First-principles data

- tetragonal CaCuPtSi2 [No. 119], (001) in-plane biaxial strain of +2.4%, no out-of-plane cell relaxation: HSE06 calculated VBM–CBM gap 0.00 eV
- monoclinic ordered Mg0.5Hg0.5Te [No. 8]: r2SCAN+rVV10 calculated VBM–CBM gap 1.04 eV
- Sr2PN [Cm]: AM05 calculated VBM–CBM gap 0.00 eV
- tetragonal Sr2CaInN [No. 123]: LAK calculated VBM–CBM gap 0.00 eV
- rhombohedral CdHg2ZnTe4 [No. 160]: CAM-B3LYP+SOC calculated VBM–CBM gap 2.37 eV
- NaH2N [Pmmn]: DD-RSH-CAM calculated VBM–CBM gap 5.58 eV
- trigonal Pt3Au2Cu [No. 164], uniaxial strain ∥ [1-100]: -1.5%: PBEsol calculated VBM–CBM gap 0.00 eV
- rhombohedral BiAsSeTe2 [No. 166], constrained to the BiSbSeTe2 lattice: HISS+SOC calculated VBM–CBM gap 0.30 eV
- tetragonal ZrGa2Ge [No. 123]: HSE06 calculated VBM–CBM gap 0.00 eV
- trigonal ZrPtSSe3 [No. 156], under biaxial strain of +0.75% in the (0001) plane: SCAN+rVV10 calculated VBM–CBM gap 0.30 eV
- rock-salt zirconium nitride [No. 225], under biaxial strain of -1.5% in the (111) plane: HSE06 calculated VBM–CBM gap 0.00 eV [experiment: unstrained ZrN (NaCl type, Fm-3m): band gap = 0 eV (a metal, no gap)]
- Mg2Cd2ZnTe5 [R3m], +3.38% shear strain between [0001] and [1-100]: HSE12 calculated VBM–CBM gap 2.30 eV
- InAl4SbAs4 [Imm2], +1.5% biaxial strain in the (001) plane: HSE06 calculated VBM–CBM gap 1.62 eV
- tetragonal Zn2SnGeP4 [No. 82]: HSE06 calculated VBM–CBM gap 1.91 eV
- tetragonal ZrNi6Al [No. 123], under biaxial strain of -1.5% in the (110) plane: PBEsol calculated VBM–CBM gap 0.00 eV
- 2H-YCuO2 [No. 194], (0001) in-plane biaxial strain of +1%, no out-of-plane cell relaxation: GW (G0W0@r2SCAN) calculated VBM–CBM gap 3.65 eV [experiment: unstrained YCuO2 (phase not stated): optical gap = 3.5 eV]